compound; system; theory; remark; most stable charge state [e]
one Co interstitial in porous carbon-doped oxide (SiCOH) with a methyl-to-Si ratio of 2/3; Fermi level at the middle of the band gap; r2SCAN+rVV10 on r2SCAN geometries; "not checked against measurements; the glass is a bond-switching model; a higher charge may be more stable"; 1